melt-quenched amorphous InGaZnO4 (quench rate 3 K/ps), Ga atom (neighbours O at 1.82, 1.85, 1.85 and 1.88 Å; nearest metal Zn at 2.85 Å), no defects, quench #5; LAK ΔSCF on r2SCAN geometries (remark: not checked against measurements; a learned potential made the glass); Ga 2p core-level shift (CLS) from the mean Ga binding energy in the pristine film -0.02 eV
monoclinic Ga2O3, Hf incorporated on the Ga sublattice, charge +1, on the Ga site with 6 O at 1.94 to 2.07 Å, atom: Ga with 6 O at 1.92 to 2.13 Å, 3.1 Å from the defect; HSE06 ΔSCF on r2SCAN geometries (remark: such values missed their lab check, which had only other elements); Ga 2p XPS chemical shift vs. the equivalent site in the defect-free crystal 0.48 eV; Ga 2p core-level binding energy shift relative to the average over Ga sites in the perfect crystal 0.44 eV
Si3N4 on polar-face GaN, Ga atom (bonded to 4 N at 1.92 to 1.97 Å; 0.8 Å into the GaN from the interface at the Ga face (0001) of GaN) in a stack; r2SCAN ΔSCF on HSE06 geometries (remark: atoms' shifts narrowly missed their lab check; one small model of the interface); Ga 2p BE shift (reference: mean peak position inside the GaN) 0.14 eV
amorphous In-Ga-Zn oxide (In:Ga:Zn = 1:3:2), Ga atom (neighbours O at 1.89, 1.97, 1.97 and 2.06 Å; H at 1.64 Å; nearest metal Ga at 3.02 Å; 1.64 Å from the defect) at interstitial H (charge -1; as H on metal; nearest metals Ga at 1.6 Å, Zn at 1.8 Å, Ga at 3.0 Å, Ga at 3.3 Å and Zn at 3.4 Å); r2SCAN ΔSCF (remark: not checked against measurements; a learned potential made the glass; usually not the lowest form at this charge; without the cell's charged background, about 0.2 eV higher per unit of positive charge); Ga 2p core-level shift (CLS) from the mean Ga binding energy in the pristine film -0.23 eV
amorphous ternary oxide containing indium and gallium in a mole ratio of 1 to 2, Ga atom (with a share of the trapped electrons; neighbours O at 1.87, 1.89 and 1.93 Å; nearest metal In at 2.69 Å; 4.56 Å from the defect) at interstitial H (charge -1; as a hydroxyl; nearest metals Ga at 2.5 Å, In at 2.6 Å, Ga at 2.6 Å, In at 2.8 Å and Ga at 2.9 Å); LAK ΔSCF on r2SCAN geometries (remark: not checked against measurements; a learned potential made the glass; metals trap two of the electrons, and in HSE06 such forms are almost never as stable as charge +1; includes a lasting rearrangement of the glass; without the cell's charged background, about 0.2 eV higher per unit of positive charge); Ga 2p core-level shift (CLS) from the mean Ga binding energy in the pristine film -0.30 eV
non-crystalline In–Ga–Zn oxide with [In]:[Ga]:[Zn] = 1:3:6, Ga atom (with a share of the trapped electrons; neighbours O at 1.89, 1.95 and 2.02 Å; nearest metal Zn at 2.52 Å; 1.55 Å from the defect) at an O vacancy (charge 0; the missing O was bonded to 1 Ga and 3 Zn; nearest metals Zn at 1.5 Å, Ga at 1.5 Å, Zn at 2.0 Å, Zn at 2.3 Å and Zn at 3.4 Å); r2SCAN ΔSCF (remark: not checked against measurements; a learned potential made the glass); Ga 2p core-level shift (CLS) from the mean Ga binding energy in the pristine film -0.19 eV
amorphous ternary oxide containing indium and gallium in a mole ratio of 3 to 1, Ga atom (with a share of the trapped electrons; neighbours O at 1.83, 1.88 and 2.03 Å; nearest metal In at 2.70 Å; 2.69 Å from the defect) at an O vacancy holding one H (charge -1; as H on metal; the missing O was bonded to 1 In and 2 Ga; nearest metals Ga at 1.8 Å, In at 2.0 Å, Ga at 2.7 Å, Ga at 3.0 Å and Ga at 3.5 Å); LAK ΔSCF on r2SCAN geometries (remark: not checked against measurements; a learned potential made the glass; it may ionize in a larger cell; metals trap two of the electrons, and in HSE06 such forms are almost never as stable as charge +1; without the cell's charged background, about 0.2 eV higher per unit of positive charge); Ga 2p core-level shift (CLS) from the mean Ga binding energy in the pristine film -0.64 eV
amorphous InGa3Zn2O8 capped with amorphous Al2O3, Ga atom (bonded to 4 O at 1.79 to 2.09 Å and 1 Cl at 2.52 Å; bonded to the added Cl; 0.5 Å into the amorphous InGa3Zn2O8 from the interface) at an O vacancy with added Cl (charge +1; 0.8 Å into the amorphous InGa3Zn2O8 from the interface) in a stack; HSE06 ΔSCF (remark: atoms' shifts narrowly missed their lab check; one small model of the interface); Ga 2p binding energy shift relative to the average inside the defect-free amorphous InGa3Zn2O8 0.95 eV